DFT results

Crystal; Symmetry; Functional; max. atomic moment [μ_B]; Volume magnetization μ0M [T]; Energy of the lowest non-ferromagnetic order relative to the ferromagnetic state [meV per magnetic atom]
MnGeSi2N5; P21/m, #11; r2SCAN; 3.17; 0.00; -104